At the DFT (r2SCAN) level, tetragonal Li$_5$ZnSi$_2$ [I$\bar{4}$2d] shows a width of the transparency window above the lowest plasmon of 0.55 eV, an energy width of the hyperbolic regime of 0.00 eV, a chroma √(a*² + b*²) of 21, a CIE L* of 60, an a* value of -8 and a CIELAB yellow-blue coordinate b* of -19.
At the DFT (r2SCAN) level, cubic In$_3$SnO$_6$ [Ia$\bar{3}$] shows a width of the transparency window above the lowest plasmon of 3.01 eV, an energy width of the hyperbolic regime of 0.00 eV, a chroma √(a*² + b*²) of 24, a CIE L* of 14, an a* value of 13 and a CIELAB yellow-blue coordinate b* of -20.
At the DFT (r2SCAN) level, cubic Y$_2$H$_3$F [Pn$\bar{3}$m] shows a width of the transparency window above the lowest plasmon of 0.00 eV, an energy width of the hyperbolic regime of 0.00 eV, a chroma √(a*² + b*²) of 16, a CIE L* of 63, an a* value of -5 and a CIELAB yellow-blue coordinate b* of -15.
At the r2SCAN+rVV10 level, rhombohedral Y$_4$N$_3$S [R$\bar{3}$m] shows a width of the transparency window above the lowest plasmon of 1.19 eV, an energy width of the hyperbolic regime of 0.13 eV, a chroma √(a*² + b*²) of 24, a CIE L* of 36, an a* value of 5 and a CIELAB yellow-blue coordinate b* of -23.
According to r2SCAN+rVV10, orthorhombic NaMgPdAgSb$_2$ [Pmm2] has a width of the transparency window above the lowest plasmon of 0.00 eV, an energy width of the hyperbolic regime of 0.00 eV, a chroma √(a*² + b*²) of 44, a CIE L* of 51, an a* value of 39 and a CIELAB yellow-blue coordinate b* of -19.
According to DFT (r2SCAN), cubic Ba$_2$ZrWO$_6$ [Fm$\bar{3}$m] has a width of the transparency window above the lowest plasmon of 0.00 eV, a chroma √(a*² + b*²) of 14, a CIE L* of 36, an a* value of 9, a CIELAB yellow-blue coordinate b* of -11 and a lowest principal plasma energy of 0.77 eV.
At the DFT (r2SCAN) level, tetragonal Sr$_2$La$_4$Bi$_3$O$_4$Te [P4/mmm] shows a width of the transparency window above the lowest plasmon of 0.57 eV, an energy width of the hyperbolic regime of 1.58 eV, a chroma √(a*² + b*²) of 21, a CIE L* of 48, an a* value of 9 and a CIELAB yellow-blue coordinate b* of -18.
At the DFT (r2SCAN) level, trigonal Sc$_2$HfN$_3$ [P$\bar{3}$m1] shows a width of the transparency window above the lowest plasmon of 0.75 eV, an energy width of the hyperbolic regime of 0.00 eV, a chroma √(a*² + b*²) of 69, a CIE L* of 45, an a* value of 69 and a CIELAB yellow-blue coordinate b* of -1.